Simulation summary

| compound | case | method | remark | E<sub>rel</sub> w.r.t. monoclinic P21/c bulk and H<sub>2</sub>O(g) at 0 K [meV per cation] |
|---|---|---|---|---|
| slab model of the monoclinic ZrO<sub>2</sub> (110) surface (P21/c, free-standing, 8 cation layers) | 2 H<sub>2</sub>O adsorbed on each surface per 39 Å² cell | r2SCAN on r2SCAN+rVV10 geometries | not checked against measurements | 51.9 |
| slab model of the monoclinic HfO<sub>2</sub> (010) surface (P21/c, free-standing, 6 cation layers) | 1 H<sub>2</sub>O adsorbed on each surface per 26 Å² cell | r2SCAN+rVV10 | not checked against measurements | 228.4 |